Simulation summary

formula  case  functional  remark  result
the reaction HCOOH* → COOH* + H* on Ir(211) precovered with 1.6 (EtCp) per nm²  1.82 nm² cell  harmonic transition-state theory on rev-vdW-DF2  this method missed its lab check on clean surfaces' barriers  log10 of the forward rate constant in s⁻¹ at 200 °C 9.6; log10 of the forward rate constant in s⁻¹ at 300 °C 10.1; log10 of the forward rate constant in s⁻¹ at 400 °C 10.5; log10(k_rev/s⁻¹) at 300 °C, per site at unit coverages 0.6
reaction Rh(C2H4)2(Cp)* → Rh(C2H4)2* + (Cp)* on Rh(211) precovered with 1.7 (Cp) per nm²  1.78 nm² cell  harmonic transition-state theory on r2SCAN+rVV10//rev-vdW-DF2  the same calculation in rev-vdW-DF2 missed its lab check on clean surfaces' barriers; the layer rearranges into a higher form than its reference, and a lower one may exist; an adsorbate's ring lies on the surface, and has nearly left its metal; an adsorbed state may be short-lived; the saddle has no imaginary mode on a rigid slab; the search may have missed a lower arrangement of the layer; the saddle is mainly another motion than the bond's breaking; the slab's lower magnetic state isn't used; may be too fast, as any rise to the separated fragments isn't counted  log10 of the forward rate constant in s⁻¹ at 200 °C 8.8; log10 of the forward rate constant in s⁻¹ at 300 °C 9.5; log10 of the forward rate constant in s⁻¹ at 400 °C 10.0